## ZnCo2MnO4 in Pm, double counting: following, kelvin: 600
PBEsol+DMFT at 600 K results
spectral weight on magnetic ions normalised to the total at the poorer edge of the DMFT energy gap, assigned 0 if there is no gap or a broad band sets it: 0.0 %

## Mg2CoF6 in P42/mnm, double counting: following, kelvin: 600
PBEsol+DMFT at 600 K results
spectral weight on magnetic ions normalised to the total at the poorer edge of the DMFT energy gap, assigned 0 if there is no gap or a broad band sets it: 93 %
DMFT lasting moment m averaged over the Co sites: 2.9 Bohr magnetons

## Ba2FeWO6 in P-6m2, double counting: following, kelvin: 600
PBEsol+DMFT at 600 K results
spectral weight on magnetic ions normalised to the total at the poorer edge of the DMFT energy gap, assigned 0 if there is no gap or a broad band sets it: 0.0 %

## CuNi2InS4 in I-42m, double counting: fixed, kelvin: 600
PBEsol+DMFT at 600 K with a fixed double counting results
spectral weight on magnetic ions normalised to the total at the poorer edge of the DMFT energy gap, assigned 0 if there is no gap or a broad band sets it: 0.0 %

## CrCl2 in Immm, double counting: following, kelvin: 600
PBEsol+DMFT at 600 K results
spectral weight on magnetic ions normalised to the total at the poorer edge of the DMFT energy gap, assigned 0 if there is no gap or a broad band sets it: 74 %
DMFT lasting moment m averaged over the Cr sites: 4.0 Bohr magnetons

## YMn3Al4O12 in Im-3
PBEsol+DMFT at 600 K results
spectral weight on magnetic ions normalised to the total at the poorer edge of the DMFT energy gap, assigned 0 if there is no gap or a broad band sets it: 62 %
DMFT lasting moment m averaged over the Mn sites: 4.0 Bohr magnetons

## α-MnO2, double counting: following, kelvin: 600
PBEsol+DMFT at 600 K results
spectral weight on magnetic ions normalised to the total at the poorer edge of the DMFT energy gap, assigned 0 if there is no gap or a broad band sets it: 62 %

## Lu2MnS4 in Fd-3m, double counting: following, kelvin: 600
PBEsol+DMFT at 600 K results
spectral weight on magnetic ions normalised to the total at the poorer edge of the DMFT energy gap, assigned 0 if there is no gap or a broad band sets it: 1 %

## BaFe2O4 in Cmc21, double counting: following, kelvin: 600
PBEsol+DMFT at 600 K results
spectral weight on magnetic ions normalised to the total at the poorer edge of the DMFT energy gap, assigned 0 if there is no gap or a broad band sets it: 44 %

## layered Li2MnO3, double counting: following, kelvin: 600
PBEsol+DMFT at 600 K results
spectral weight on magnetic ions normalised to the total at the poorer edge of the DMFT energy gap, assigned 0 if there is no gap or a broad band sets it: 58 %
DMFT lasting moment m averaged over the Mn sites: 2.9 Bohr magnetons

## CsTi4Sb12 in Im-3, double counting: fixed, kelvin: 600
PBEsol+DMFT at 600 K with a fixed double counting results
spectral weight on magnetic ions normalised to the total at the poorer edge of the DMFT energy gap, assigned 0 if there is no gap or a broad band sets it: 0.0 %

## Gd2MnFeC4 in Pmm2, double counting: fixed, kelvin: 600
PBEsol+DMFT at 600 K with a fixed double counting results
spectral weight on magnetic ions normalised to the total at the poorer edge of the DMFT energy gap, assigned 0 if there is no gap or a broad band sets it: 0.0 %